Computed values

monoclinic HfO2 in P21/c, Sc on Hf's site next to interstitial H, charge -1, spin 1/2, about C1 symmetry, nucleus: Hf with 7 O at 2.08 to 2.24 Å, 3.34 Å from the atom with the most spin by r2SCAN on HSE06 geometries (remark: hardly checked against measurements for such a metal; this charge is never the stable one; the orbital term is left out, and may be large; the isotropic part lacks core polarization) => isotropic hyperfine coupling constant of ¹⁷⁷Hf -19.7 MHz, ¹⁷⁷Hf dipolar HFC A_dip (A∥ = A_iso + 2A_dip) 3.93 MHz